| compound | space group | theory | remark | total magnetic moment per atom [μB/atom] |
|---|---|---|---|---|
| IrSi2 | Fm-3m | DFT-r2SCAN | - | 0.00 |
| HgPm4S2 | No. 194 | r2SCAN+rVV10 | 4f moments left out; the magnetic order is undecided | 0.16 |
| HfTi2Al5 | I4/mmm | DFT-r2SCAN | - | 0.00 |
| VMnO4 | No. 15 | r2SCAN+U | - | 0.00 |